DFT results

BEEF-vdW on rescaled rev-vdW-DF2 geometries run on F/Ru(101̄0) adlayer, 10.1 F atoms/nm² (remark: the same calculation in rev-vdW-DF2 missed its lab check on pure metals) finished: mean adsorption energy per F atom (F taken from gaseous HF minus ½ H2, negative if exothermic) = -0.33 eV
rev-vdW-DF2 run on a layer of atomic F on the Si-terminated Mo3Si(110) surface, 10.3 F atoms/nm² (remark: this method missed its lab check on pure metals; metastable, as a structure with another adatom moved lies lower) finished: mean adsorption energy per F atom (F taken from gaseous HF minus ½ H2, negative if exothermic) = -0.97 eV